{"compound": "strontium sodium gold oxide (Sr2NaAuO4)", "space_group": "P4/mmm, tetragonal", "method": "MS-PBEl", "hole mass (harmonic mean over directions) [m_e]": 1.417}
{"compound": "Ga4AlPN6", "space_group": "R3", "system": "on the lattice of Ga4AlBN6", "method": "r2SCAN+rVV10", "remark": "doubtful", "hole mass (harmonic mean over directions) [m_e]": 4.460}
{"compound": "KAsHf2O6", "space_group": "Amm2", "method": "r2SCAN+rVV10", "remark": "doubtful", "hole mass (harmonic mean over directions) [m_e]": 1.877}
{"compound": "magnesium cadmium zinc selenide (MgCdZnSe3)", "space_group": "P6_3mc, hexagonal", "method": "BLYP", "hole mass (harmonic mean over directions) [m_e]": 0.335}